First-principles data

Compound, Space group, System, Functional, Remark, Result
iridium(VI) oxide, "R-3c, #167", -, DFT (r2SCAN), -, density of states within about 0.2 eV of the Fermi level 0.456 states/eV per atom
InCuPtMg, "F-43m, #216", "(110) slab, 9.0 Å film", DFT (r2SCAN), doubtful, density of states within about 0.2 eV of the Fermi level 0.272 states/eV per atom
GaZnMg, "P-6m2, #187", "(11-20) slab, 6.5 Å film", HSEsol, -, density of states within about 0.2 eV of the Fermi level 0.290 states/eV per atom
NiNb2Ge2, "C2/m, #12", "(001) slab, 8.2 Å film", DFT (r2SCAN), -, density of states within about 0.2 eV of the Fermi level 0.485 states/eV per atom
Ni2PtCo3, "C2/m, #12", "(100) slab, 11.4 Å film", HSE12s, -, density of states within about 0.2 eV of the Fermi level 0.238 states/eV per atom; spin polarisation near the Fermi level -4.01 %
MgB, "R-3m, #166", "(11-20) slab, 6.2 Å film", DFT-LDA, doubtful, density of states within about 0.2 eV of the Fermi level 0.354 states/eV per atom
YLaPS, "R3m, #160", "(11-20) slab, 6.1 Å film", DFT (r2SCAN), -, density of states within about 0.2 eV of the Fermi level 0.395 states/eV per atom
V5Ti, "Cmmm, #65", "(100) slab, 4.3 Å film", hybrid DFT (HSE06), -, density of states within about 0.2 eV of the Fermi level 0.731 states/eV per atom